rev-vdW-DF2 run on C₂H₅(ads) on CO-precovered Rh(111) with a CO areal density of 9.9 × 10^14 cm⁻², 1.01 nm² cell finished: nearest surface Rh distance from adsorbate C = 2.16 Å, longest C-H bond length in the adsorbate = 1.13 Å, C–C bond length in the adsorbate = 1.51 Å